First-principles data

r²SCAN gives Sc2Rh4Pt2B (I4/mmm, no. 139) an interband ε2 (0.5 eV) of 57, an interband ε2 (0.75 eV) of 43, an interband ε2 (1 eV) of 26, an interband ε2 (1.25 eV) of 17, an interband ε2 (1.5 eV) of 17 and an interband ε2 (2 eV) of 28.

r2SCAN+rVV10 gives C15H18ClNO2 (P21) a nearest neighbours (H–N) of 1.06 Å, a nearest neighbours (C–H) of 1.08 Å, a nearest neighbours (C–O) of 1.25 Å, a nearest neighbours (C–C) of 1.38 Å and a nearest neighbours (C–Cl) of 1.74 Å.

r2SCAN+rVV10 predicts that C4H4AgF4N2NbO (Cmce, no. 64) has a mean electron mass of 1.70 electron masses.

r²SCAN gives Zr3CoAl3Si2 (P-62m, no. 189) a bulk modulus of 136 GPa.

r²SCAN predicts that MgAs4 (P41212, no. 92) has a hole mass (in the ab plane) of 1.1 m_e and a hole mass (along c) of 1.2 m_e.

r2SCAN+rVV10 predicts that C16H15N2O3P (P-1, no. 2) has a field gradient Vzz (P) of 3.71 ×10²¹ V/m² and a field gradient's asymmetry (P) of 0.32.

r²SCAN predicts that RbSr2PuO5 (Immm) has a net moment of 0.0 μB per atom.

r²SCAN predicts that Fe4Co3 (I4/mmm, no. 139) has a wavelength (dip in reflectance) of 530 nm and a reflectance (dip in reflectance) of 49 %.

r2SCAN+U predicts that ZnCr3(SO4)6 (R3, no. 146) has a magnetisation of 0.22 T and a spin polarisation at Fermi level of 100 %.

r²SCAN gives Sr2PdPt4As3 (P-4m2, no. 115) a field gradient Vzz (Sr) of 0.65 ×10²¹ V/m², a field gradient's asymmetry (Sr) of 0.93, a quadrupole coupling size (Sr) of 4.80 MHz and a highest NQR line (Sr) of 0.741 MHz.

r2SCAN+rVV10 gives Fr4I3Cl (Cmmm) an electron mass (along a) of 0.33 m_e, an electron mass (along b) of 0.33 m_e and an electron mass (along c) of 0.34 m_e.

r²SCAN predicts that NbNi9Cu2 (P4/mmm, no. 123) (remark: metallic, and in good metals electrons carry most of the heat) has a bulk over shear modulus of 2.40, a longitudinal sound speed of 5.96 km/s, a transverse sound speed of 3.09 km/s, a mean sound speed of 3.46 km/s, a Debye temperature of 460 K and a minimum lattice thermal conductivity of 1.4 W/(m K).